At the MVS level, Rh2Al3 (P-3m1) shows an average DOS within approximately ±0.2 eV of the Fermi level of 0.555 states/eV per atom.

According to PBEsol, cubic Si4C3Ge (P-43m, no. 215) (-0.5% biaxial strain in the (001) plane) has an average DOS within approximately ±0.2 eV of the Fermi level of 0.138 states/eV per atom, a strain energy per atom of 0.618 meV atom⁻¹ and an average in-plane normal stress (+ tensile, − compressive) of -1.485 GPa.

According to LDA+SOC, cubic ScZrRhCu (F-43m, no. 216) (+1.5% biaxial strain in the (001) plane) has an average DOS within approximately ±0.2 eV of the Fermi level of 0.786 states/eV per atom and an avg. Fermi velocity vF of 3.702 10⁵ m/s.

According to PBEsol, TiTaMoIr (F-43m) has an average DOS within approximately ±0.2 eV of the Fermi level of 0.302 states/eV per atom, an avg. Fermi velocity vF of 4.825 10⁵ m/s, a Hill shear modulus of 122.7 GPa, a modulus of elasticity (Hill average) of 317.0 GPa, an elastic constant C11 of 467.8 GPa and an elastic constant C12 of 146.5 GPa.

At the OFR2 level, tetragonal Ta7Pt (I4/mmm, no. 139) (-1% uniaxial strain along [100]) shows an average DOS within approximately ±0.2 eV of the Fermi level of 0.706 states/eV per atom.

At the LDA level, AgHf2Ti (P4/mmm) shows an average DOS within approximately ±0.2 eV of the Fermi level of 0.844 states/eV per atom and an avg. Fermi velocity vF of 2.725 10⁵ m/s.

According to HSE06, NbNi2Si2 (I4/mmm) has an average DOS within approximately ±0.2 eV of the Fermi level of 0.289 states/eV per atom, a Hill shear modulus of 95.76 GPa, a modulus of elasticity (Hill average) of 249.7 GPa, an elastic constant C11 of 299.7 GPa, an elastic constant C12 of 159.8 GPa and an elastic constant C13 of 163.6 GPa.

At the r2SCAN level, tetragonal Co2Al3 (I4/mmm, no. 139) shows an average DOS within approximately ±0.2 eV of the Fermi level of 0.267 states/eV per atom, a spin polarization ratio near the Fermi energy of 54.61 % and a highest spin moment of any atom of 0.766 μB.

According to TASK, tetragonal CaIn3Al (I4mm, no. 107) (at 2 GPa) has an average DOS within approximately ±0.2 eV of the Fermi level of 0.196 states/eV per atom.

According to PBEsol+SOC, trigonal Ag2In3 (P-3m1, no. 164) has an average DOS within approximately ±0.2 eV of the Fermi level of 0.399 states/eV per atom.

According to PBEsol, cubic PtIn2 (Fm-3m, no. 225) (-1.2% biaxial strain in the (111) plane) has an average DOS within approximately ±0.2 eV of the Fermi level of 0.376 states/eV per atom, an avg. Fermi velocity vF of 11.39 10⁵ m/s, a strain energy per atom of 2.981 meV atom⁻¹ and an average in-plane normal stress (+ tensile, − compressive) of -1.701 GPa.

At the HSE06 level, cubic Ba3AlO (Pm-3m, no. 221) shows an average DOS within approximately ±0.2 eV of the Fermi level of 0.900 states/eV per atom.

At the PBEsol+SOC level, tetragonal Pt2Al3 (I4/mmm, no. 139) shows an average DOS within approximately ±0.2 eV of the Fermi level of 0.257 states/eV per atom.

At the r2SCAN level, cubic VRuCuZn (F-43m, no. 216) shows an average DOS within approximately ±0.2 eV of the Fermi level of 0.758 states/eV per atom, an avg. Fermi velocity vF of 3.327 10⁵ m/s, a spin polarization ratio near the Fermi energy of 17.50 % and a highest spin moment of any atom of 1.179 μB.

According to r2SCAN, tetragonal Ti4MoCu3 (P4/mmm, no. 123) (on the lattice of Ti4MoRu3) has an average DOS within approximately ±0.2 eV of the Fermi level of 0.795 states/eV per atom, a spin polarization ratio near the Fermi energy of 3.12 % and a highest spin moment of any atom of 0.747 μB.

At the optB86b-vdW level, tetragonal BaZnSi3 (I-4m2, no. 119) shows an average DOS within approximately ±0.2 eV of the Fermi level of 0.359 states/eV per atom.

According to PBEsol, trigonal Au2Al3 (P-3m1, no. 164) has an average DOS within approximately ±0.2 eV of the Fermi level of 0.283 states/eV per atom, an elastic constant C11 of 167.2 GPa, an elastic constant C12 of 113.0 GPa, an elastic constant C13 of 76.31 GPa, an elastic constant C33 of 128.8 GPa and an elastic constant C44 of 15.75 GPa.

According to PBEsol, tetragonal Sc3Pd2Ag (P4/mmm, no. 123) has an average DOS within approximately ±0.2 eV of the Fermi level of 0.755 states/eV per atom.

According to HSE06, rhombohedral NbP (R3m, no. 160) (on the lattice of ZrP) has an average DOS within approximately ±0.2 eV of the Fermi level of 0.808 states/eV per atom and an avg. Fermi velocity vF of 4.090 10⁵ m/s.

At the LDA level, monoclinic HfVGe4 (C2/m, no. 12) shows an average DOS within approximately ±0.2 eV of the Fermi level of 0.508 states/eV per atom.

According to LDA, tetragonal Mg2CoAg (P4/mmm, no. 123) has an average DOS within approximately ±0.2 eV of the Fermi level of 0.614 states/eV per atom and an avg. Fermi velocity vF of 3.960 10⁵ m/s.

According to r2SCAN, Mg2CoSn (P63/mmc) (-1% uniaxial strain along [11-20]) has an average DOS within approximately ±0.2 eV of the Fermi level of 0.540 states/eV per atom, a strain energy per atom of 0.659 meV atom⁻¹ and a uniaxial stress (+ tensile, − compressive) of -1.270 GPa.

At the revTPSS level, rutile WO2 (-1% biaxial strain in the (100) plane) shows an average DOS within approximately ±0.2 eV of the Fermi level of 0.230 states/eV per atom.

At the MS-B86bl level, orthorhombic PdAuNiIn (Pmmm, no. 47) shows an average DOS within approximately ±0.2 eV of the Fermi level of 0.305 states/eV per atom and an avg. Fermi velocity vF of 3.731 10⁵ m/s.

According to PBEsol+SOC, trigonal HfVPtS6 (P3m1, no. 156) (on the lattice of HfNbPtS6) has an average DOS within approximately ±0.2 eV of the Fermi level of 0.282 states/eV per atom, a highest spin moment of any atom of 1.143 μB and a maximum absolute site-resolved orbital moment m_orb of 0.015 μB.

At the TM level, cubic ordered Zr0.5Hf0.5Ru (Fm-3m, no. 225) (on the lattice of ZrNbRu2) shows an average DOS within approximately ±0.2 eV of the Fermi level of 0.203 states/eV per atom and an avg. Fermi velocity vF of 5.121 10⁵ m/s.

At the LAK level, hexagonal ordered Mg2PdSn0.5Ge0.5 (P-6m2, no. 187) shows an average DOS within approximately ±0.2 eV of the Fermi level of 0.224 states/eV per atom.

According to SCAN+rVV10, tetragonal CaIrSn (P4/nmm, no. 129) (at 6 GPa) has an average DOS within approximately ±0.2 eV of the Fermi level of 0.435 states/eV per atom.

At the vdW-DF-C09 level, tetragonal Zr2Ti2PbSn (I4mm, no. 107) shows an average DOS within approximately ±0.2 eV of the Fermi level of 1.147 states/eV per atom.

At the HSE06 level, hcp Ti (-2% uniaxial strain along [0001]) shows an average DOS within approximately ±0.2 eV of the Fermi level of 0.562 states/eV per atom, an avg. Fermi velocity vF of 4.376 10⁵ m/s, a strain energy per atom of 3.995 meV atom⁻¹ and a uniaxial stress (+ tensile, − compressive) of -3.782 GPa.

According to PBEsol, orthorhombic NbCuNi6 (Cmmm, no. 65) (at 8 GPa) has an average DOS within approximately ±0.2 eV of the Fermi level of 1.027 states/eV per atom.

According to rVV10, rhombohedral ZnGa2Te4 (R-3m, no. 166) has an average DOS within approximately ±0.2 eV of the Fermi level of 0.212 states/eV per atom.